First-principles data

Within r2SCAN meta-GGA, Mg_Al substitution at the Σ3 (112)[1-10] STGB in CsCl-type NiAl (GB solute coverage = 1.24 atoms nm⁻²) is found to have a d_min(Mg-Ni) of 2.51 Å, a d_min(Mg-Al) of 2.62 Å and an extra boundary-normal displacement of the grains compared with the clean boundary (positive = expansion) of 0.02 Å.